First-principles data

PBEsol predicts that a neutral Ta-site vacancy (V_Ta) (4-fold site) in Ta₅B₂P (Fmmm) (32 atoms per supercell) has a D(E) averaged from about 0.4 eV below to about 0.4 eV above EF of 0.322 states/eV per atom.
r²SCAN gives Pt incorporated on the Pd sublattice (Pt_Pd) (11-fold site) in ZrPd₆Si₄ (P6̄m2) (1-in-36 replacement) a D(E) averaged from about 0.4 eV below to about 0.4 eV above EF of 0.375 states/eV per atom.
LDA gives Ca substituting for Mo in MoAs2 (C2/m) (1 in 12) a D(E) averaged from about 0.4 eV below to about 0.4 eV above EF of 0.409 states/eV per atom.
MS-B86bl gives Fe₂AlGe (P4/mmm) a D(E) averaged from about 0.4 eV below to about 0.4 eV above EF of 0.838 states/eV per atom and a highest spin moment of any atom of 0.003 Bohr magnetons.
r²SCAN predicts that Ta₄AgAu (P1) has a D(E) averaged from about 0.4 eV below to about 0.4 eV above EF of 0.770 states/eV per atom and a ΔE_mix vs. C2/m Ta₂Au and C2/m Ta₂Ag of -2.009 meV/atom.
PBEsol gives Ru incorporated on the Ir sublattice (Ru_Ir) in HfIrAl₂ (Cmcm) (1-in-8 replacement) a D(E) averaged from about 0.4 eV below to about 0.4 eV above EF of 0.514 states/eV per atom.
PBEsol gives Co incorporated on the Fe sublattice (Co_Fe) in alpha-FeSi₂ (25% Co doping) a D(E) averaged from about 0.4 eV below to about 0.4 eV above EF of 0.435 states/eV per atom, a spin polarisation of the electronic states near the Fermi level of 6.91 %, a net magnetic moment of the simulation cell (spin only) of 0.959 Bohr magnetons and a highest spin moment of any atom of 0.411 Bohr magnetons.
r²SCAN gives ZrNb₃Ru (R3m) a D(E) averaged from about 0.4 eV below to about 0.4 eV above EF of 0.835 states/eV per atom and a ΔE_mix vs. R3̄m Zr₄Ru and R3̄m Nb₄Ru of 79.67 meV/atom.